DFT results

1. tetragonal AlTi (space group No. 141), (001) slab, 13.1 Å film: DFT-r2SCAN density of states within about 0.2 eV of the Fermi level 0.692 states/eV per atom
2. AgAlSe2 (space group P-4m2): DFT-PBEsol computed band gap 0.67 eV [expt.: AgAlSe2 (chalcopyrite, I-42d): band gap 2.55 eV]